| compound | space group | functional | result |
|---|---|---|---|
| BaTe3O7 | #14 | HSE06 | calculated band gap 4.42 eV |
| Mg2NiSn2 | #12 | r2SCAN | elastic constant (C11) 110 GPa; elastic constant (C12) 38.8 GPa; elastic constant (C13) 51.4 GPa; elastic constant (C22) 87.4 GPa; elastic constant (C23) 49.1 GPa; elastic constant (C33) 61.6 GPa |
| MgInAlS4 | #74 | HSE06 | calculated least direct gap 2.07 eV; calculated band gap with spin-orbit coupling 2.07 eV |
| Sc5Zn3 | #123 | r2SCAN | mean Bader charge (Zn) -1.64 e |
| C26H30Cu2N4O10 | P-1 | r2SCAN+rVV10 | elastic constant (C24) 3.2 GPa; elastic constant (C25) -5.7 GPa; elastic constant (C26) -9.2 GPa; elastic constant (C34) 7.2 GPa; elastic constant (C35) -4.1 GPa; elastic constant (C36) -5.7 GPa |
| CHN5O2 | #4 | r2SCAN+rVV10 | electrons per atom (filled shells, C 2p) 2.1; band centre from the valence band top (filled shells, C 2p) -4.78 eV; electrons per atom (filled shells, H 1s) 0.5; band centre from the valence band top (filled shells, H 1s) -8.01 eV; electrons per atom (filled shells, O 2p) 4.3; band centre from the valence band top (filled shells, O 2p) -2.37 eV |
| Ba2Ta2O7 | #74 | r2SCAN | electron density of states mass 0.73 m_e; effective density of conduction states at 300 K 1.6e+19 per cm³; distance to the next conduction band 0.12 eV; hole mass 2.3 m_e; hole density of states mass 3.8 m_e; effective density of valence states at 300 K 1.9e+20 per cm³ |
| ordered CaIn0.75Ga0.25 | #123 | r2SCAN | calculated band gap 0.00 eV |